Computed values

With r²SCAN+rVV10, we obtain for a 4-atom Ti cluster on Mo(110) (unreacted with the surface) (remark: this method missed its lab check) an energy of the heaped or upright form less the flat-lying form of 2.89 eV. With HSE06-D3(BJ)//r²SCAN+rVV10, we obtain for the etch step *In + *OH + HF(g) → *In-F + H2O(g) (HF turning OH into H2O, with its F going to In; once the site has reacted with 1 HF) on clean amorphous InGaZnO4 surface (surface area of 1.16 nm² per cell) (remark: not checked against measurements; one patch of a glass that a learned potential made) an activation barrier (from the adsorbed state) of 0.24 eV, a transition-state energy (relative to the separated reactants) of -0.15 eV, a reverse barrier (from the adsorbed products) of 0.17 eV and an overall barrier (largest rise from any state to a later one, desorption included) of 0.40 eV. Calculations on Hf-alloyed RP Sr4Ti3O10 (1 Ti → Hf per 2 f.u.) (C2/m, zero stress, ideal RP cell axes, a ≤ b) with DFT (LDA) (remark: the same calculation in r2SCAN+rVV10 missed its lab check) yield a soft-mode frequency along a of 97 cm-1, a soft-mode frequency along b of 116 cm-1, a soft-mode frequency along c of 132 cm-1, a soft-mode share of the ionic permittivity along a of 0.10, a soft-mode share of the ionic permittivity along b of 0.51 and a soft-mode share of the ionic permittivity along c of 0.18. Calculations on gaseous Sr(C5Me5)⁻ (singlet, anion of: (pentamethylcyclopentadienyl)strontium) with ωB97X-D3(BJ) yield a zero-point energy of 6.012 eV. With r²SCAN+rVV10, we obtain for the band of the O-H stretch of hydrogen-bonded OH bonded to two Sn (6 modes per cell) on hydroxylated rutile SnO2(110), with 4.7 terminal OH and 4.7 bridging OH per nm² (in-plane cell area of 1.3 nm²) (remark: not checked against measurements) an infrared intensity (per cell, field normal to the surface) of 250 km/mol. With r²SCAN-D4//ωB97X-D3(BJ), we obtain for electron-impact production of Cl⁺ from gaseous TaCl with neutral Ta and 2 free electrons in the final state (remark: not checked against measurements; a ground state's spin is unsure; an atom's spin-orbit lowering may be too small) a thermochemical threshold energy at 0 K of 17.47 eV. Calculations on an In atom (bonded to 5 O; to 6 O without the defect; 2.45 Å from the defect) at an O vacancy (charge +2; the missing O was bonded to 3 In and 1 Ga; nearest metals Ga at 2.2 Å, In at 2.3 Å, In at 2.4 Å, In at 2.5 Å and Zn at 3.2 Å) in amorphous multicomponent oxide with In, Ga and Zn cations in a mole ratio of 3:1:2 with DFT-r2SCAN (remark: such values missed their lab check, which had only other elements; a learned potential made the glass) yield a quadrupole coupling C_Q of ¹¹⁵In of 162 MHz and a field-gradient asymmetry η of 0.62. With RPBE//rev-vdW-DF2, we obtain for the elementary step CHOH* + * → CH* + OH* on W(110) an activation barrier from the adsorbed reactant of 0.03 eV. Calculations on a nonpolar o-phase (Pbcn) HfO2 (111) film with 5 layers of metal ions and vacuum on both sides (indices based on a 4.9 × 5.7 × 5.2 Å unit cell, -1.5% in-plane biaxial strain, no adsorbates) with r²SCAN+rVV10 (remark: not checked against measurements; the film left that phase as it relaxed, and what it became depends on the search) yield an excess stress per face along the cell's 7.04 Å edge (positive if tensile) of 1.33 N/m, an excess stress per face perpendicular to the cell's 7.04 Å edge (positive if tensile) of 3.34 N/m and a magnitude of the shear excess stress per face along the cell's 7.04 Å edge of 4.59 N/m. With BEEF-vdW on rescaled rev-vdW-DF2 geometries, we obtain for outward diffusion of N at the Ni/Si-terminated NiSi(111) surface (axes b < a < c, the most weakly bound atom of an adsorbed layer of 10.4 N atoms/nm² (8 per cell), with the others left on the surface, from its most stable site 2.15 to 4.3 Å deep to that up to 2.15 Å deep) (remark: not checked against measurements; a whole plane shifted sideways, so it may depend on the slab's size) an overall barrier (without zero-point energy) of 0.73 eV. Calculations on an O atom (bonded to 4 In; 3.18 Å from the defect) at interstitial H (charge -1; as H on metal; nearest metals In at 1.8 Å, In at 2.0 Å, In at 3.1 Å, In at 3.4 Å and In at 3.4 Å) in In2O3 with an amorphous structure with DFT-r2SCAN (remark: such values missed their lab check; a learned potential made the glass; usually not the lowest form at this charge; includes a lasting rearrangement of the glass) yield a quadrupole coupling C_Q of ¹⁷O of 2.15 MHz and a field-gradient asymmetry η of 0.17. Calculations on the reaction RuCl2(CO)3(g) + 3 N2O(g) → Ru(s) + 3 CO2(g) + Cl2(g) + 3 N2(g) with r²SCAN+rVV10//rev-vdW-DF2 (remark: this method missed its lab check, putting depositions too far uphill) yield an electronic reaction energy of -6.58 eV, a reaction free energy with each gas at 1 bar (200 °C) of -8.43 eV, a reaction free energy with each gas at 1 bar (300 °C) of -8.79 eV and a reaction free energy with each gas at 1 bar (400 °C) of -9.15 eV.